According to PET-OMat-S (machine-learned potential), Mg12Ag2AlGa (Cmmm) (+0.5% biaxial strain in the (001) plane) has an atomic volume of 21.1 Å³/atom. At the DFT-LDA level, ZnNiZrSi<sub>2</sub> (No. 119) shows a formation energy from the elements of -0.62 eV per atom. At the r2SCAN+D3(BJ) level, C2H6Cl2SO (P21) (at 6 GPa) shows an atomic volume of 9.8 Å³/atom. At the rVV10 level, C2H6Cl2STe (P21) shows a lowest zone-centre optic mode frequency (negative when imaginary) of 39.64 1/cm.